1. intermediate in the gas-phase ligand metathesis AlCl₃ + AlI₃ → AlCl₂I + AlClI₂, total spin 0, having both the existing and the new bonds: PBE0-D3(BJ)//ωB97X-D3(BJ) (remark: not checked against measurements) enthalpy at 298 K relative to the separated reactants -120.6 kJ/mol
2. product complex for the gas-phase ligand-exchange reaction BCl₃ + AlH(CH₃)₂ → BHCl₂ + Al(CH₃)₂Cl, multiplicity = 1: PBE0-D3(BJ)//ωB97X-D3(BJ) (remark: not checked against measurements) enthalpy at 298 K relative to the separated reactants -153.1 kJ/mol
3. the product complex of the gas-phase ligand exchange WBr5 + Si2H6 → WHBr4 + SiH3SiH2Br, doublet: PW6B95-D3(BJ)//ωB97X-D3(BJ) (remark: not checked against measurements; strong spin-orbit coupling is left out) enthalpy at 298 K relative to the separated reactants -32.7 kJ/mol
4. reactant complex of the gas-phase reaction MoH2Cp2 + B(OH)(OSiH3)2 → MoH(OB(OSiH3)2)Cp2 + H2, singlet; second reactant: a molecular model of boron's hydroxyl; surface modeled: silica: PW6B95-D3(BJ)//ωB97X-D3(BJ) (remark: not checked against measurements) enthalpy at 298 K relative to the separated reactants -34.9 kJ/mol
5. product complex for the gas-phase ligand-exchange reaction BCl₃ + Al(C₂H₅)₃ → BCl₂CH₂CH₃ + Al(C₂H₅)₂Cl, multiplicity = 1: PBE0-D3(BJ)//ωB97X-D3(BJ) (remark: not checked against measurements) enthalpy at 298 K relative to the separated reactants -179.2 kJ/mol
6. product complex for the gas-phase ligand-exchange reaction MoF₅ + BH₃ → MoHF₄ + BH₂F, doublet state: PBE0-D3(BJ)//ωB97X-D3(BJ) (remark: not checked against measurements) enthalpy at 298 K relative to the separated reactants -85.3 kJ/mol
7. pre-reaction complex for the gas-phase reaction MoOF₄ + Si(OH)(CH₃)(OSiH₃)₂ → MoO(OSi(CH₃)(OSiH₃)₂)F₃ + HF, singlet; second reactant: a molecular model of a silanol beside a methyl; surface modeled: a low-k organosilicate: r²SCAN-D4//ωB97X-D3(BJ) (remark: not checked against measurements) enthalpy at 298 K relative to the separated reactants -74.5 kJ/mol
8. reactant complex of the gas-phase oxidative addition Ir(acac)(cod) + HCl → IrH(acac)(cod)Cl, singlet; acac: acetylacetonate, cod: 1,5-cyclooctadiene: PBE0-D3(BJ)//ωB97X-D3(BJ) (remark: not checked against measurements) enthalpy at 298 K relative to the separated reactants -40.8 kJ/mol
9. exit-channel complex of the gas-phase SiH₃N(CH₃)₂ + O → SiH₂N(CH₃)₂ + OH abstraction, spin triplet: PBE0-D3(BJ)//ωB97X-D3(BJ) (remark: not checked against measurements) enthalpy at 298 K relative to the separated reactants -88.5 kJ/mol
10. entrance-channel complex of the gas-phase CuCl + Si₂Cl₆ → Cu(SiCl₃) + SiCl₄ silylation, multiplicity = 1: ωB97M-V//ωB97X-D3(BJ) (remark: not checked against measurements) enthalpy at 298 K relative to the separated reactants -76.3 kJ/mol
11. the reactant complex of the gas-phase oxidative addition RhCl(PF3) + CH3CH2I → Rh(C2H5)ClI(PF3), triplet: PW6B95-D3(BJ)//ωB97X-D3(BJ) (remark: not checked against measurements) enthalpy at 298 K relative to the separated reactants -76.5 kJ/mol
12. reactant complex of the gas-phase abstraction Ru(EtCp)(dmpd) + H → Ru(cyclo[C(CH2CH2)CHCHCHCH])(dmpd) + H2, doublet; dmpd: 2,4-dimethylpentadienyl: r²SCAN-D4//ωB97X-D3(BJ) (remark: not checked against measurements) enthalpy at 298 K relative to the separated reactants -87.0 kJ/mol
13. reactant-side complex (HfCl₄ + HOSiH₂OSiH₂OH → Hf(OSiH₂OSiH₂OH)Cl₃ + HCl, gas phase), singlet; second reactant: a molecular model of a pair of neighbouring silanols; surface modeled: silica: PBE0-D3(BJ)//ωB97X-D3(BJ) (remark: not checked against measurements) enthalpy at 298 K relative to the separated reactants -114.5 kJ/mol
14. the reactant complex of the gas-phase oxidative addition Ni(PF3)3 + Si2H6 → Ni(SiH3)2(PF3)3, singlet: r²SCAN-D4//ωB97X-D3(BJ) (remark: not checked against measurements) enthalpy at 298 K relative to the separated reactants -94.2 kJ/mol
15. product complex for the gas-phase abstraction reaction ZrF₄ + SiH₃ → ZrF₃ + SiH₃F, doublet state: r²SCAN-D4//ωB97X-D3(BJ) (remark: not checked against measurements) enthalpy at 298 K relative to the separated reactants 5.9 kJ/mol
16. intermediate of the gas-phase silylation Mo(CH2CHCH2)Cp(CO)2 + Si2H6 → Mo(SiH3)Cp(CO)2 + SiH3CH2CHCH2, singlet, whose only reacting bonds are the old Mo-C and the new Mo-Si, off the path: PW6B95-D3(BJ)//ωB97X-D3(BJ) (remark: not checked against measurements) enthalpy at 298 K relative to the separated reactants 59.7 kJ/mol